Computed values

| Compound | Space group | System | Method | Remark | Local Arrhenius slope −kB ∂ln D/∂(1/T) at 300 °C for net-transport, non-tracer D of La along c [eV] | Base-10 logarithm of the net-transport diffusion coefficient of lanthanum along [001], as distinct from its tracer value, in cm²/s at 100 °C | Base-10 logarithm of the net-transport diffusion coefficient of lanthanum along [001], as distinct from its tracer value, in cm²/s at 300 °C | Base-10 logarithm of the net-transport diffusion coefficient of lanthanum along [001], as distinct from its tracer value, in cm²/s at 400 °C | Arrhenius pre-exponential term for net La transport diffusivity along [001], not tracer diffusivity [cm²/s] | Va of D_La parallel to the c-axis (net-transport diffusivity, not tracer) [atomic volumes] |
|---|---|---|---|---|---|---|---|---|---|---|
| LaSi2 | I41/amd | 0.2 at.% excess Si | r²SCAN + transition-state theory with r²SCAN vibrations | this method missed its lab check on diffusion in compounds; leaves out a mechanism that could be faster; a lower path may exist | 2.97 | -41.7 | -27.6 | -23.8 | 0.03 | 1.51 |